First-principles data

RPBE + transition-state theory with r2SCAN vibrations predicts that AlZr [Cmcm, orthorhombic] (0.2 at.% excess Al) (remark: the same calculation in r2SCAN missed its lab check on diffusion in compounds; a lower path may exist) has a diffusion activation energy Q in the b direction at 300 °C for net transport of entire formula units (not tracer diffusion) of 3.66 eV, a log10 D_b of whole formula units (D_b in cm²/s, net transport along b, not tracer) at 100 °C of -52.7, a log10 D_b of whole formula units (D_b in cm²/s, net transport along b, not tracer) at 300 °C of -35.5 and a log10 D_b of whole formula units (D_b in cm²/s, net transport along b, not tracer) at 400 °C of -30.7. RPBE + transition-state theory with r2SCAN vibrations predicts that Ru2Si [Pnma, orthorhombic] (stoichiometric crystal) (remark: the same calculation in r2SCAN missed its lab check on diffusion in compounds; a lower path may exist) has a diffusion activation energy Q in the b direction at 300 °C for net transport of entire formula units (not tracer diffusion) of 3.37 eV, a log10 D_b of whole formula units (D_b in cm²/s, net transport along b, not tracer) at 100 °C of -46.1, a log10 D_b of whole formula units (D_b in cm²/s, net transport along b, not tracer) at 300 °C of -30.3 and a log10 D_b of whole formula units (D_b in cm²/s, net transport along b, not tracer) at 400 °C of -25.9. r2SCAN + transition-state theory with r2SCAN vibrations gives Mo5Si3 [I4/mcm] (0.2 at.% excess Si) (remark: this method missed its lab check on diffusion in compounds; a lower path may exist) an activation energy for net-transport (non-tracer) diffusion of whole formula units along the c axis at 300 °C of 3.57 eV, a log10[D_f.u. (cm² s⁻¹)] for net mass transport, not tracer diffusion, at 100 °C, ∥ c of -46.7, a log10[D_f.u. (cm² s⁻¹)] for net mass transport, not tracer diffusion, at 300 °C, ∥ c of -29.9, a log10[D_f.u. (cm² s⁻¹)] for net mass transport, not tracer diffusion, at 400 °C, ∥ c of -25.2, a pre-exponential term of the formula-unit diffusion coefficient for net transport in the c direction (not a tracer diffusivity) of 30 cm²/s and a pressure-derived activation volume V_a of the formula-unit mass-transport diffusivity (non-tracer), along [001] of 0.70 atomic volumes. PBEsol + transition-state theory with r2SCAN vibrations gives TiSi [Pnma, orthorhombic] (0.2 at.% excess Si) (remark: the same calculation in r2SCAN missed its lab check on diffusion in compounds; leaves out a mechanism that could be faster; a lower path may exist) an activation energy for net-transport (non-tracer) diffusion of whole formula units along the c axis at 300 °C of 4.10 eV, a log10[D_f.u. (cm² s⁻¹)] for net mass transport, not tracer diffusion, at 100 °C, ∥ c of -56.9, a log10[D_f.u. (cm² s⁻¹)] for net mass transport, not tracer diffusion, at 300 °C, ∥ c of -37.6 and a log10[D_f.u. (cm² s⁻¹)] for net mass transport, not tracer diffusion, at 400 °C, ∥ c of -32.2.